Calculated properties

Formula	Space group	Case	Method	Remark	Germanium 2p initial-state chemical shift in binding energy, referenced to the perfect lattice and averaged over the 3 atoms in the lower-valued of 2 distinct sets lying 2.4 Å from the centre of the defect [eV]	Initial-state ΔEB(Ge 2p) w.r.t. perfect crystal (one atom at r = 2.4 Å from defect center, higher-valued of 2 site types at this r) [eV]	Initial-state Ge 2p core-level shift (CLS) in binding energy vs. pristine bulk, mean over 11 atoms 4.0 Å from the defect centre [eV]
diamond-cubic Ge	Fd-3m	Ag on Ge's site, at the measured lattice, charge -3	DFT (r2SCAN)	such values missed their lab check; one k-point can split like atoms by about 0.3 eV	-1.41	-1.32	-0.71